compound & symmetry & case & method & result \\
\hline
ordered Sb$_{2}$S$_{0.5}$Te$_{2.5}$ & - & As$_\text{Te}$ defect (site 3 of 3) in a sheet, 1-in-10 replacement & GGA-PBEsol & lattice constant a 4.126 Å; lattice constant b 7.165 Å; height between the outermost atoms 7.303 Å; mean distance from the doped site to its 6 nearest neighbours 2.916 Å; change in area per atom -1.630 % \\
BaCu3O4 & Cmmm & Cs substituting for Ba, 1 in 4 & r²SCAN & lattice constant a 5.471 Å; lattice constant b 10.95 Å; lattice constant c 4.145 Å; mean distance from the doped site to its 8 nearest neighbours 3.073 Å; change in volume per atom 3.905 % \\